{"formula": "AgSc2AsSe2", "sg": "I-4m2", "xc": "DFT-PBEsol", "cell volume per atom [A^3/atom]": 27}